Calculated properties

Q: What does transition-state theory on rev-vdW-DF2//r2SCAN+rVV10 give for the reaction Ru(chd)(CO)2* + H2 → RuH(CO)2(chd·H)* (and then RuC8H10O2 leaves to the gas) on amorphous HfO₂ surface with 6.7 OH per nm², after dissociative adsorption Ru(chd)(CO)₃ → Ru(chd)(CO)₂* + CO (10 Pa gas pressure, 1.19 nm² cell) (remark: not checked against measurements; a higher saddle may lie on the way; a lower path may exist; an upper limit; one patch of a glass that a learned potential made)?
A: The log10 of the net rate per site in s⁻¹ at 150 °C, ignoring competing reactions is -4.4, the log10 of the net rate per site in s⁻¹ at 250 °C, ignoring competing reactions is -2.8, the log10 of the net rate per site in s⁻¹ at 350 °C, ignoring competing reactions is -1.7 and the log10 of the net rate per site in s⁻¹ at 450 °C, ignoring competing reactions is -0.9.

Q: What does optB88-vdW//r2SCAN+rVV10 give for the reaction O-H* + Mn(EtCp)2 → O-Mn(EtCp)* + EtCpH (Mn(EtCp)2 = bis(ethylcyclopentadienyl)manganese) on a-SiO₂ (4.1 OH/nm²) (slab cell with a surface area of 1.45 nm²) (remark: not checked against measurements; one patch of a glass that a learned potential made; the gas's spin state is unsure; the slab has a lower form)?
A: The adsorbed-product state energy with respect to the isolated reactants is -2.12 eV, the E(separated products) − E(separated reactants) is -0.57 eV and the ΔEr for non-interacting reactants going to non-interacting products, with the surface annealed is -0.83 eV.

Task: estimate the r2SCAN+rVV10 result for the reaction [C3H2N2]H* + Hf(NMe2)4 → [C3H2N2]Hf(NMe2)3* + HNMe2 (Hf(NMe2)4 = tetrakis(dimethylamido)hafnium) at a full inhibitor layer of imidazole (bound by imidazole → C3H3N2* + ½ H2; 6.1 per nm²) on clean tungsten (110) surface (slab cell with a surface area of 1.48 nm²) (remark: not checked against measurements).
Answer: ETS − E(separated reactants) 0.60 eV, activation energy from the adsorbed state 1.35 eV, adsorbed-product state energy with respect to the isolated reactants 0.55 eV and E(separated products) − E(separated reactants) 0.34 eV

Task: estimate the transition-state theory on r2SCAN+rVV10 result for the reaction Mo(CO)6 → Mo(CO)5* + CO* at a full inhibitor layer of benzenethiol (bound by PhSH → C6H5S* + ½ H2; 2.8 per nm²) on clean TiN(100) surface (10 Pa gas pressure, 1.78 nm² cell) (remark: not checked against measurements; from a constrained structure, not a true saddle; its electronic state is in doubt; the inhibitors move aside, over an unknown barrier; with estimated vibrations).
Answer: log10(A / s⁻¹) for the reaction from the adsorbed state at 250 °C 10.6 and decadic logarithm of the rate coefficient in s⁻¹ for reaction out of the adsorbed state at 250 °C -2.0